First-principles data

## low-density non-crystalline InGaZnO4 (mass density 5.24 g/cm³), O atom (neighbours Ga at 1.87 Å (which has 4 O), Zn at 1.90 Å (4 O), Zn at 1.91 Å (4 O)), sample 4, generated by quenching, no defect introduced, smeared by 1 eV, energy axis anchored to the peak position measured for ZnO
r2SCAN with half a core hole results
remark: not checked against measurements; a learned potential made the glass
X-ray absorption cross-section σ at O K-edge peak 1 of 4: 1.16 Mb
O K-edge XAS intensity at the top of peak 2 of 4 (as a cross section): 0.94 Mb
σ_peak (O K-edge XAS, peak 3 of 4): 0.62 Mb
O K-edge XAS peak cross-section (peak 4 of 4): 0.44 Mb